Simulation summary

Compound & System & Theory & Remark & Log10 of the uptake rate on W(110) over that on Si3N4 (150 °C) & Log10 of the uptake rate on W(110) over that on Si3N4 (250 °C) & Log10 of the uptake rate on W(110) over that on Si3N4 (350 °C) \\
\hline
bare W(110) versus amorphous Si$_3$N$_4$ with 4.3 NH$_2$ and 4.3 NH per nm² & initial uptake of tetraisopropoxohafnium after the inhibitor aniline (100 Pa; a layer with a one-molecule gap in each cell wherever it stays), 10 Pa precursor partial pressure & transition-state theory on r2SCAN+rVV10 (no better than guessing on published processes) & this method missed its lab check on sticking probabilities; first steps on ideal surfaces, not a film's selectivity; one patch of a glass that a learned potential made; the slab has a lower form; this approach missed its lab check on selectivity; uptake on W(110) may be too high & 0.0 & 0.0 & 0.5 \\